DFT results

When W on Hf's site next to a vacancy of O in HfZrO4 (space group Pc) (polar orthorhombic phase, Hf and Zr in alternate (001) planes, charge 0, spin 1, on the O site with 2 Hf and 2 Zr at a mean 2.19 Å, about C1 symmetry, nucleus: W with 6 O at 2.07 to 2.17 Å, part of the defect and with the most spin) is calculated with PBEsol on HSE06 geometries (remark: transition-metal guests' couplings missed their lab check; much of the isotropic part may be the PAW potential's error; the PAW potential made test molecules' isotropic parts too large; the orbital term is left out, and may be large; the isotropic part lacks core polarization), the isotropic component of the ¹⁸³W hyperfine interaction is -92.8 MHz.